Al4V (space group Im-3m)
functional: PBEsol+DMFT
largest lasting moment of a d shell in the paramagnet: 0.906 μB
largest instantaneous moment of a d shell: 2.017 μB
mass enhancement of the quasiparticles: 1.562

TiMnO4 (space group P21/c), +2% biaxial strain in the (001) plane, other dimensions held
functional: PBEsol+DMFT
largest lasting moment of a d shell in the paramagnet: 2.961 μB
largest instantaneous moment of a d shell: 3.164 μB

V2Hf3C2N3 (space group R3m)
functional: PBEsol+DMFT
largest lasting moment of a d shell in the paramagnet: 0.306 μB
largest instantaneous moment of a d shell: 1.797 μB
mass enhancement of the quasiparticles: 1.280

FeMnNi2 (space group Pmmm)
functional: PBEsol+DMFT
largest lasting moment of a d shell in the paramagnet: 2.941 μB
largest instantaneous moment of a d shell: 3.268 μB

La6Co2Pt (space group P-31m)
functional: PBEsol+DMFT
largest lasting moment of a d shell in the paramagnet: 0.050 μB
largest instantaneous moment of a d shell: 1.382 μB
mass enhancement of the quasiparticles: 1.027

AuNi3Se (space group Pm-3m)
functional: PBEsol+DMFT
largest lasting moment of a d shell in the paramagnet: 0.369 μB
largest instantaneous moment of a d shell: 0.976 μB
mass enhancement of the quasiparticles: 2.317

L12 Pt3Co, +2% biaxial strain parallel to (110)
functional: PBEsol+DMFT
largest lasting moment of a d shell in the paramagnet: 1.715 μB
largest instantaneous moment of a d shell: 1.959 μB
mass enhancement of the quasiparticles: 3.506

wolframite-type NiMoO4 (space group P2/c), -1% biaxial strain in the (001) plane
functional: PBEsol+DMFT
largest lasting moment of a d shell in the paramagnet: 1.829 μB
largest instantaneous moment of a d shell: 1.881 μB

SnNiPt3Co3 (space group Amm2)
functional: PBEsol+DMFT
largest lasting moment of a d shell in the paramagnet: 1.479 μB
largest instantaneous moment of a d shell: 1.820 μB
mass enhancement of the quasiparticles: 4.163

PtNiTa (space group C2/m), +2% biaxial strain parallel to (001)
functional: PBEsol+DMFT
largest lasting moment of a d shell in the paramagnet: 0.055 μB
largest instantaneous moment of a d shell: 1.047 μB
mass enhancement of the quasiparticles: 1.137

CuNi6Os (space group P4/mmm)
functional: PBEsol+DMFT
largest lasting moment of a d shell in the paramagnet: 0.249 μB
largest instantaneous moment of a d shell: 1.052 μB
mass enhancement of the quasiparticles: 1.499

D1a Ni4W
functional: PBEsol+DMFT
largest lasting moment of a d shell in the paramagnet: 0.086 μB
largest instantaneous moment of a d shell: 1.043 μB
mass enhancement of the quasiparticles: 1.373

SnB2VO6 (space group R-3), uniaxially strained by -2.4% along [0001]
functional: PBEsol+DMFT
largest lasting moment of a d shell in the paramagnet: 0.997 μB
largest instantaneous moment of a d shell: 1.528 μB

Ga4Pt2CoCa (space group R-3m)
functional: PBEsol+DMFT
largest lasting moment of a d shell in the paramagnet: 0.525 μB
largest instantaneous moment of a d shell: 1.448 μB
mass enhancement of the quasiparticles: 1.482

HfMnPd6 (space group P4/mmm)
functional: PBEsol+DMFT
largest lasting moment of a d shell in the paramagnet: 4.082 μB
largest instantaneous moment of a d shell: 4.162 μB

Ir2Co3PtAl2 (space group Pmmm), +0.5% biaxial strain in the (001) plane
functional: PBEsol+DMFT
largest lasting moment of a d shell in the paramagnet: 0.754 μB
largest instantaneous moment of a d shell: 1.610 μB
mass enhancement of the quasiparticles: 1.820

Mn2S3 (space group R-3c), -1.5% biaxial strain in the (0001) plane
functional: PBEsol+DMFT
largest lasting moment of a d shell in the paramagnet: 2.046 μB
largest instantaneous moment of a d shell: 2.639 μB

AgCuNi12Zn2 (space group Cmmm), -0.75% biaxial strain parallel to (001)
functional: PBEsol+DMFT
largest lasting moment of a d shell in the paramagnet: 0.256 μB
largest instantaneous moment of a d shell: 1.015 μB
mass enhancement of the quasiparticles: 2.119

NiMoNb2 (space group P4/mmm)
functional: PBEsol+DMFT
largest lasting moment of a d shell in the paramagnet: 0.143 μB
largest instantaneous moment of a d shell: 1.741 μB
mass enhancement of the quasiparticles: 1.230

CoAgF4 (space group Cmmm)
functional: PBEsol+DMFT
largest lasting moment of a d shell in the paramagnet: 2.856 μB
largest instantaneous moment of a d shell: 2.883 μB

B2 PtTi
functional: PBEsol+DMFT
largest lasting moment of a d shell in the paramagnet: 0.256 μB
largest instantaneous moment of a d shell: 1.609 μB
mass enhancement of the quasiparticles: 1.200

Cu2Lu2S5 (space group P4_2/m), in the La2Cu2S5 lattice
functional: PBEsol+DMFT
largest lasting moment of a d shell in the paramagnet: 0.034 μB
largest instantaneous moment of a d shell: 0.465 μB
mass enhancement of the quasiparticles: 1.017

Al4Co3Fe (space group P4/mmm)
functional: PBEsol+DMFT
largest lasting moment of a d shell in the paramagnet: 0.485 μB
largest instantaneous moment of a d shell: 1.685 μB
mass enhancement of the quasiparticles: 1.517

MoScBa2O6 (space group C2/m), in the Ca2ScMoO6 lattice
functional: PBEsol+DMFT
largest lasting moment of a d shell in the paramagnet: 0.454 μB
largest instantaneous moment of a d shell: 1.619 μB
mass enhancement of the quasiparticles: 1.427

Ni4Fe5Si3 (space group Imm2), Imm2-ordered, unlike-pair fraction 67%
functional: PBEsol+DMFT
largest lasting moment of a d shell in the paramagnet: 2.314 μB
largest instantaneous moment of a d shell: 2.573 μB

Co2Fe3Sn3 (space group Pmmm)
functional: PBEsol+DMFT
largest lasting moment of a d shell in the paramagnet: 2.501 μB
largest instantaneous moment of a d shell: 2.708 μB

Cu2As2SeS (space group Pc)
functional: PBEsol+DMFT
largest lasting moment of a d shell in the paramagnet: 0.006 μB
largest instantaneous moment of a d shell: 0.485 μB
mass enhancement of the quasiparticles: 1.006

Pd4HgO8 (space group R-3m)
functional: PBEsol+DMFT
largest lasting moment of a d shell in the paramagnet: 1.387 μB
largest instantaneous moment of a d shell: 1.568 μB

Pt2Nb3 (space group P6_3/mmc)
functional: PBEsol+DMFT
largest lasting moment of a d shell in the paramagnet: 0.177 μB
largest instantaneous moment of a d shell: 1.741 μB
mass enhancement of the quasiparticles: 1.139

Fe3GeO4 (space group I-42m), pressurized to 1.5 GPa
functional: PBEsol+DMFT
remark: not the ground state
largest lasting moment of a d shell in the paramagnet: 3.795 μB
largest instantaneous moment of a d shell: 3.828 μB

CrCo4Ga3 (space group P4/mmm)
functional: PBEsol+DMFT
largest lasting moment of a d shell in the paramagnet: 1.847 μB
largest instantaneous moment of a d shell: 2.624 μB

Ni2Co3Ge (space group P-3m1)
functional: PBEsol+DMFT
largest lasting moment of a d shell in the paramagnet: 0.787 μB
largest instantaneous moment of a d shell: 1.558 μB
mass enhancement of the quasiparticles: 2.099